First-principles data

crystal  system  functional  remark  Ta 4f7/2 BE (vs. E_F, one-point calibration to experiment) [eV]
bare cubic TaN(100), distorted  surface Ta atom (bonded to 5 N and H, and to C of the adsorbate; 0.7 Å below the adsorbate-free surface's top heavy atom; one of 2 alike) beside intact adsorbed AlMe3, coverage 0.65 per nm²  RPBE ΔSCF on r2SCAN+rVV10 geometries  its lab check passed, but had no case like this; the thin slab distorts; the surface is metastable, as it has a lower form; the slab is probably too thin, so it may be 0.4 eV off; its calibration, in a metal, may not carry over  23.80